When La on Zr's site next to interstitial H in monoclinic ZrO2 (P21/c) (charge +1, spin 1/2, about C1 symmetry, nucleus: Zr with 7 O at 2.01 to 2.37 Å, 2.13 Å from the atom with the most spin) is calculated with DD-PBE0 on HSE06 geometries (remark: a lower, rearranged state exists; the isotropic part is numerically unsure by about 3 MHz; the isotropic part lacks core polarization), the isotropic ⁹¹Zr hyperfine coupling a is 13.9 MHz.

We ran r2SCAN with half a core hole on an O atom (neighbours In at 2.06 Å (which has 5 O), In at 2.17 Å (6 O), Zn at 2.17 Å (5 O), In at 2.18 Å (6 O)) in a-InGaZnO (In:Ga:Zn = 4:2:3) (quenched, defect-free, sample ID 6, 1 eV broadening applied, energy calibrant: measured ZnO peak) (remark: not checked against measurements; a learned potential made the glass) and found that its peak cross-section of the O K-edge absorption (1st of 3 peaks) is 1.23 Mb, its peak cross-section of the O K-edge absorption (2nd of 3 peaks) is 0.77 Mb and its peak cross-section of the O K-edge absorption (3rd of 3 peaks) is 0.79 Mb.

When a Ge(Al)-Zn(Al) pair in w-AlN (lowest-energy configuration for each charge state) is calculated with HSE06 (remark: not checked against measurements), the transition level above valence band (+1/0) is 0.43 eV, the pressure coefficient of the transition level's height above the valence band (+1/0) is -2 meV/GPa and the pressure coefficient of the transition level's depth below the conduction band (+1/0) is 46 meV/GPa.

When Mg diffusion along the coincidence interface of Cu(111) with two sheets of graphene (matched at 12:13 surface cells, rotated by 16.1°, graphene strained by -1.5% and -1.5%) is calculated with RPBE+D4 (remark: the same calculation in r2SCAN missed its lab check; an idealized interface; its electronic state is unsure; its dispersion energy is unsure), the activation energy including any defect formation (along [-101]) is 1.41 eV, the activation energy including any defect formation (along [1-21]) is 1.41 eV, the activation energy in the easiest direction minus the bulk's is -0.93 eV and the activation energy in the easiest direction minus the bulk's, plus the segregation energy is -2.01 eV.

We ran HSE06 on Mg on Hf's site next to interstitial H in HfZrO4 (Pc) (net spin 1 μB at charge 0 and 0 μB at charge -1, in a metastable form at charge 0) (remark: one charge is never the lowest (negative U); the host also self-traps holes; such energies were too low in their lab check) and found that its vertical photoionization energy (hole release from charge 0) is 2.53 eV.

When BF₃ adsorbate on a hydroxylated monoclinic HfO₂(001) surface with a bridging OH coverage of 7.6 per nm² (adsorbed as the whole molecule, 0.95 per square nanometre) is calculated with ωB97M-V//r2SCAN+rVV10 (remark: not checked against measurements), the adsorption energy (negative if bound) is -1.91 eV.

When Be(N) in Ti₂CN (I4₁/amd) (chemically ordered alloy) is calculated with PBEsol on r2SCAN geometries (remark: not checked against measurements), the solution energy (against bulk Be and N2) is 5.12 eV.

We ran r2SCAN on Hf at the Σ13 (320)[001] symmetric tilt grain boundary in fcc Cu (one solute atom per 0.69 nm²) (remark: only its sign was checked against measurements) and found that its Rice-Wang change in the work of separation per solute atom (negative if embrittling) (solute left where the cleavage finds it) is 1.08 eV and its change in the work of separation per area (solute left where the cleavage finds it) is 0.25 J/m².

When Hg(Sn) in rutile SnO₂ (charge 0, spin 1, about D2h symmetry, nucleus: Hg with 6 O at 2.13 to 2.17 Å, part of the defect and with the most spin) is calculated with HSE06 (remark: the isotropic part lacks core polarization), the principal ¹⁹⁹Hg hyperfine value (smallest in size) is -1511 MHz, the principal ¹⁹⁹Hg hyperfine value (middle in size) is -1513 MHz and the principal ¹⁹⁹Hg hyperfine value (largest in size) is -1565 MHz.

We ran ωB97M-V/SMD//B3LYP-D4 on TS1 (Si(OH)₃-OSiH₃ + H₃PO₄, Si–O cleavage, SiO₂ cluster model, aq.) (6 further explicit waters, etchant at 1 mol/L, associative path; at this point: Si-O forms) and found that its Si-O Wiberg bond order (bond to the leaving group) is 0.64, its intrinsic atomic orbital charge on the central Si is 1.89 e, its intrinsic atomic orbital charge on the leaving O is -1.03 e and its Si-O Wiberg bond order (forming bond) is 0.25.

We ran ωB97X-D3(BJ) on an intermediate on the gas-phase ligand-exchange pathway WCl₆ + Al(N(CH₃)₂)3 -> W(N(CH₃)₂)Cl₅ + Al(N(CH₃)₂)2Cl (total spin 0, having both the existing and the new bonds) and found that its W-Cl distance (bond that the reaction breaks) is 2.60 Å, its W-Cl Mayer bond order (bond that the reaction breaks) is 0.60, its Al-N distance (bond that the reaction breaks) is 1.97 Å, its Al-N Mayer bond order (bond that the reaction breaks) is 0.59, its W-N distance (bond that the reaction forms) is 2.28 Å and its W-N Mayer bond order (bond that the reaction forms) is 0.62.

We ran PBEsol on HSE06 geometries on Ag(Ga) in zinc-blende GaAs (F4̄3m) (charge -1, spin 1/2, about C1 symmetry, nucleus: Ag with 4 As at 2.51 to 2.55 Å, part of the defect, 2.55 Å from the atom with the most spin) (remark: sensitive to the k-mesh) and found that its net spin on the atom (in its Voronoi cell) is 0.111 electrons.